Simulation summary

amorphous As2Se3, one CO molecule, at one cell's bottleneck, centred 2.17 Å from the nearest atom of the undisturbed glass, closest contact C to Se 3.07 Å by r²SCAN+rVV10 (remark: a learned potential made the glass) → length of the hop over the barrier 5.1 Å, largest net move of an atom of the glass in the hop over the barrier 0.5 Å, barrier of that single hop from its shallower side (at coarser settings) 0.32 eV, barrier of that single hop from its deeper side (at coarser settings) 0.35 eV
Rh(acac)(cod) adsorbed on Rh(211) precovered with 7.9 O per nm², 1.78 nm² cell, acac: acetylacetonate, cod: 1,5-cyclooctadiene by r²SCAN+rVV10//rev-vdW-DF2 (remark: the same calculation in rev-vdW-DF2 missed its lab check on clean surfaces; the surface itself rearranges; the slab's lower magnetic state isn't used) → adsorption energy (negative if bound) -2.08 eV
O vacancy near the interface of monoclinic HfO₂(001) on amorphous SiO₂, d = 0.8 Å from interface 2 into m-HfO₂ by HISS (remark: one site in one model; a lower state of another sort isn't counted; the same calculation in HSE06 missed its lab check) → transition level above valence band of monoclinic HfO2 (+2/+1) 4.23 eV
S diffusion in Mo (bulk) by RPBE (remark: the same calculation in r2SCAN missed its lab check) → activation energy including any defect formation 2.74 eV
N₂O(a) → N₂(a) + O(a) on Ir(111) precovered with 1.9 hexafluoroacetylacetonato ligands/nm², 1.61 nm² cell, hfac: hexafluoroacetylacetonate by harmonic transition-state theory on RPBE//rev-vdW-DF2 → log10 of the backward rate constant in s⁻¹ (300 °C, per site at unit coverages) -8.6, log10 of the reaction probability per collision from the gas (300 °C, if the layer doesn't block it) -11.9
Al₂O₃/Si(001) interface, interstitial H (charge -1; 0.9 Å into the Si from the interface; nearest its centre are H at 0.0 Å, Si at 1.5 Å and O at 2.4 Å) in a stack by PBEsol on HSE06 geometries (remark: atoms' shifts narrowly missed their lab check; one small model of the interface) → initial-state O 1s binding-energy shift caused by the defect (one atom 3.7 Å from the defect's centre) -1.41 eV, initial-state O 1s binding-energy shift caused by the defect (one atom 3.8 Å from the defect's centre) 0.80 eV, initial-state Al 2p binding-energy shift caused by the defect (one atom 4.1 Å from the defect's centre) -0.75 eV, initial-state O 1s binding-energy shift caused by the defect (one atom 4.1 Å from the defect's centre) -0.31 eV
short-circuited Ru(0001)/HfO₂(111)/Ru(0001) capacitor with a polar Pca2_1 film, 6 cation planes thick, hcp Ru strained to fit the film, abrupt single-domain model, polarization counted from cubic fluorite, with 1/2 O added and 1/2 H added for each outermost cation at its top interface, polarized away from the top interface by r²SCAN+rVV10 (remark: not checked against measurements) → out-of-plane zero-field polarization of the structure in the film's middle (counted from cubic fluorite) 29.4 μC/cm², electric displacement field in the film's middle 28.8 μC/cm², out-of-plane strain in the film's middle (relative to the bulk at the same in-plane lattice) 0.0 %, mean out-of-plane polar cation-anion offset in the bulk 0.17 Å
amorphous Si3N4 with 4.3 NH2 and 4.3 NH per nm², band of the rock of NH2 bonded to Si (mixed with the wag of NH2 bonded to Hf and Si; the higher in wavenumber of 2 such; one mode per cell) at the reacting site after the step N-H* + HfCl4 → N-HfCl3* + HCl, 1.2 nm² cell by r²SCAN+rVV10 (remark: not checked against measurements; one small patch, and a learned potential made the glass; the product may have lower forms) → infrared intensity (per cell, field normal to the surface) 6.6 km/mol